CaBeGe [F-43m]
functional: r2SCAN
calculated minimum vertical band gap: 1.710 eV

KCu3Se2 [P-3m1], using the RbCu3Se2 cell parameters
functional: PBEsol
calculated minimum vertical band gap: 1.429 eV

BaSrSe2O6 [R-3], +1% axial strain in the [1-100] direction
functional: HSE06
calculated minimum vertical band gap: 5.940 eV

Ga2Sc2BN5 [Imm2], using the Ga2Al2BN5 cell parameters
functional: HSE06
calculated minimum vertical band gap: 3.344 eV

La2O2Se [I4/mmm], biaxially strained by -0.5% in the (001) plane
functional: r2SCAN
calculated minimum vertical band gap: 3.006 eV

SrCaBi2O6 [R3], -2.25% biaxial strain in the (10-10) plane, other dimensions held
functional: r2SCAN
calculated minimum vertical band gap: 2.835 eV

MgCd2HgTe4 [I-42m]
functional: PBEsol
calculated minimum vertical band gap: 0.715 eV

Cd2Mg2SeS3 [C2]
functional: HISS
calculated minimum vertical band gap: 3.510 eV
directionally averaged hole effective mass (harmonic mean): 0.543 m_0

Li2O [P4_2/mnm], biaxially strained by -2.4% in the (110) plane
functional: PBEsol+D3(BJ)
calculated minimum vertical band gap: 3.336 eV

Sr3CaN2Cl2 [R-3m]
functional: r2SCAN
calculated minimum vertical band gap: 1.707 eV

Cs2Cd2SPo2 [C2/m], +1% axial strain in the [001] direction
functional: PBEsol
calculated minimum vertical band gap: 1.017 eV

KB3S5 [P1], -1.2% uniaxial strain along [010]
functional: GW (G₀W₀@HSE06)
calculated minimum vertical band gap: 4.686 eV